Computed values

Compound  Symmetry  System  Theory  Density of states within about 0.4 eV of the Fermi level [states/eV per atom]
AuAgRh2Ba4N2  P4/mmm, #123  P4/mmm-ordered, unlike-pair fraction 0%  HSE06  0.340